low-density a-InGaZnO4 model with ρ = 5.53 g·cm⁻³, O atom (neighbours Zn at 1.96 Å (which has 4 O), Zn at 2.14 Å (4 O), In at 2.14 Å (6 O), In at 2.21 Å (3 O); 2.95 Å from the defect) at an O vacancy (charge 0; the missing O was bonded to 2 In and 1 Zn; nearest metals In at 1.6 Å, In at 1.9 Å, Zn at 3.4 Å, Zn at 3.4 Å and Zn at 3.5 Å); LAK on r²SCAN geometries (remark: such values missed their lab check; a learned potential made the glass); quadrupole coupling C_Q of ¹⁷O: 1.91 MHz; field-gradient asymmetry η: 0.46